compound; space group; system; method; result
Co3Ga; Fm-3m; -; DFT (PBEsol); V/N 11.0 Å3/atom
AlB3Sb4; R3m; -; PET-OMat-S (machine-learned potential); V/N 20.9 Å3/atom
Ru3Ga; Pm-3m; on the lattice of Fe3Ga; DFT (PBEsol); computed energy band gap 0.00 eV
C3Se2; Cmce; -; B1WC; computed smallest direct gap 2.215 eV
MgZn4Se4Te; Imm2; -3.6% biaxial strain in the (001) plane; r2SCAN meta-GGA; V/N 23.7 Å3/atom
Cu3AgPb2S4Se2; P1; on the lattice of Cu3AgSn2S4Se2; HSE06 hybrid DFT; computed energy band gap 0.00 eV
MnFe4Co2Ni; I4/mmm; -; DFT (PBEsol); "average DOS within approximately ±0.2 eV of the Fermi level 1.064 states/eV per atom; spin polarisation in the vicinity of the Fermi level -27.27 %; largest atomic spin magnetic moment 2.559 Bohr magnetons; MAE (positive for easy axis) 0.019 meV/atom; magnetocrystalline anisotropy constant K (K > 0 for an easy axis) 0.272 MJ/m³; orbital moment of the most magnetic element 0.053 Bohr magnetons"
Ag4AlGa; Pmc21; -; DFT (PBEsol); formation energy from the elements -0.08 eV per atom
Sr2HfPtO6; Fm-3m; -; r2SCAN meta-GGA; computed smallest direct gap 2.254 eV
B19 MoRh; -; -; LAK; "average DOS within approximately ±0.2 eV of the Fermi level 0.782 states/eV per atom; average band velocity magnitude at E_F 5.227 10⁵ m/s"
Al7PAs2Sb4; R3m; -; PET-OMAD-S (machine-learned potential); "Hill shear modulus 29.50 GPa; modulus of elasticity (Hill average) 75.64 GPa; c11 100.4 GPa; c12 37.86 GPa; c13 32.48 GPa; c33 114.3 GPa"
MgAg2SnS4; P-42m; -; OFR2; V/N 23.3 Å3/atom